First-principles data

GGA-PBEsol gives tetragonal Ni2PdPtSi2 (P4mm, no. 99) (+1.6% [001] uniaxial strain, lateral dimensions fixed) an intrinsic resistivity at 300 K of 13.2 μΩ-cm.